Calculated properties

binary-encounter-Bethe (BEB) theory on G0W0 levels//ωB97X-D3(BJ) run on gaseous GeMe2(OH)2, name: dihydroxydimethylgermane (remark: not checked against measurements) finished: electron-impact total ionization cross section (TICS) at 12 eV = 0.181 Å², electron-impact total ionization cross section (TICS) at 15 eV = 1.26 Å², electron-impact total ionization cross section (TICS) at 20 eV = 4.25 Å², electron-impact total ionization cross section (TICS) at 30 eV = 8.66 Å², electron-impact total ionization cross section (TICS) at 50 eV = 12.5 Å², electron-impact total ionization cross section (TICS) at 70 eV = 13.4 Å²
binary-encounter-Bethe (BEB) theory on G0W0 levels//ωB97X-D3(BJ) run on gaseous ZnCl2(NHMe2), name: dichloro(dimethylamine)zinc (remark: not checked against measurements) finished: electron-impact total ionization cross section (TICS) at 12 eV = 0.544 Å², electron-impact total ionization cross section (TICS) at 15 eV = 2.51 Å², electron-impact total ionization cross section (TICS) at 20 eV = 6.21 Å², electron-impact total ionization cross section (TICS) at 30 eV = 11.7 Å², electron-impact total ionization cross section (TICS) at 50 eV = 16.4 Å², electron-impact total ionization cross section (TICS) at 70 eV = 17.5 Å²
binary-encounter-Bethe (BEB) theory on G0W0 levels//ωB97X-D3(BJ) run on gaseous RuO2H, name: hydridodioxoruthenium (remark: not checked against measurements) finished: electron-impact total ionization cross section (TICS) at 12 eV = 0.152 Å², electron-impact total ionization cross section (TICS) at 15 eV = 0.885 Å², electron-impact total ionization cross section (TICS) at 20 eV = 2.67 Å², electron-impact total ionization cross section (TICS) at 30 eV = 5.19 Å², electron-impact total ionization cross section (TICS) at 50 eV = 7.49 Å², electron-impact total ionization cross section (TICS) at 70 eV = 8.22 Å²
binary-encounter-Bethe (BEB) theory on G0W0 levels//ωB97X-D3(BJ) run on gaseous IrF(CO), name: carbonylfluoroiridium (remark: not checked against measurements) finished: electron-impact total ionization cross section (TICS) at 12 eV = 0.389 Å², electron-impact total ionization cross section (TICS) at 15 eV = 1.43 Å², electron-impact total ionization cross section (TICS) at 20 eV = 3.48 Å², electron-impact total ionization cross section (TICS) at 30 eV = 6.60 Å², electron-impact total ionization cross section (TICS) at 50 eV = 9.33 Å², electron-impact total ionization cross section (TICS) at 70 eV = 10.2 Å²
binary-encounter-Bethe (BEB) theory on G0W0 levels//ωB97X-D3(BJ) run on gaseous ZrF4(NHMe2), name: (dimethylamine)tetrafluorozirconium (remark: not checked against measurements) finished: electron-impact total ionization cross section (TICS) at 12 eV = 0.0297 Å², electron-impact total ionization cross section (TICS) at 15 eV = 0.455 Å², electron-impact total ionization cross section (TICS) at 20 eV = 3.46 Å², electron-impact total ionization cross section (TICS) at 30 eV = 8.62 Å², electron-impact total ionization cross section (TICS) at 50 eV = 13.9 Å², electron-impact total ionization cross section (TICS) at 70 eV = 15.8 Å²
binary-encounter-Bethe (BEB) theory on Hartree-Fock orbitals with an ωB97M-V threshold run on gaseous SnCl3(OSiMe3), name: trichloro(trimethylsiloxo)tin (remark: not checked against measurements) finished: electron-impact total ionization cross section (TICS) at 12 eV = 0.384 Å², electron-impact total ionization cross section (TICS) at 15 eV = 2.09 Å²
binary-encounter-Bethe (BEB) theory on G0W0 levels//ωB97X-D3(BJ) run on gaseous CoH2Cl, name: chlorodihydridocobalt (remark: not checked against measurements; a ground state's spin is unsure; a species has a lower, rearranged form) finished: electron-impact total ionization cross section (TICS) at 12 eV = 0.268 Å², electron-impact total ionization cross section (TICS) at 15 eV = 1.23 Å², electron-impact total ionization cross section (TICS) at 20 eV = 2.79 Å², electron-impact total ionization cross section (TICS) at 30 eV = 4.95 Å², electron-impact total ionization cross section (TICS) at 50 eV = 6.97 Å², electron-impact total ionization cross section (TICS) at 70 eV = 7.63 Å²
binary-encounter-Bethe (BEB) theory on G0W0 levels//ωB97X-D3(BJ) run on gaseous SbOBr, name: bromooxoantimony (remark: not checked against measurements) finished: electron-impact total ionization cross section (TICS) at 12 eV = 0.479 Å², electron-impact total ionization cross section (TICS) at 15 eV = 2.13 Å², electron-impact total ionization cross section (TICS) at 20 eV = 4.57 Å², electron-impact total ionization cross section (TICS) at 30 eV = 7.64 Å², electron-impact total ionization cross section (TICS) at 50 eV = 9.89 Å², electron-impact total ionization cross section (TICS) at 70 eV = 10.2 Å²